Computed values

With HSE06, we obtain for a silicon substitutional on lanthanum next to an oxygen vacancy defect (SiLa–VO) in A-type lanthana (charge +2, spin 1/2, on the O site with 6 La at a mean 2.73 Å, about Cs symmetry, nucleus: La with 6 O at 2.35 to 2.71 Å, with the most spin) a ∫(ρ↑ − ρ↓) dV over the atom's Voronoi cell of 0.195 electrons, an integrated s spin density inside the atomic PAW sphere of 0.005 electrons, a PAW-sphere p spin population of the atom of 0.014 electrons, a d contribution to the site's PAW-sphere spin magnetisation of 0.032 electrons and a Nf↑ − Nf↓ in the atom's PAW sphere of 0.008 electrons. Calculations on the band of the symmetric Al-C stretch of CH3 bonded to Al (one mode per cell) at the reacting site after the step O-SiMe3* + AlMe3 → O-AlMe2* + SiMe4 (earlier: SiMe3(NMe2) binds at O-H and loses NMe2 as HNMe2) on hydroxylated α-cristobalite SiO2(101) (single silanols, 4.9 OH/nm²) (1.6 nm² cell) with r²SCAN+rVV10 (remark: the product may have lower forms; less sure, as it couples to atoms that were held) yield a portion of the band attributable to the stated motion of 74 %.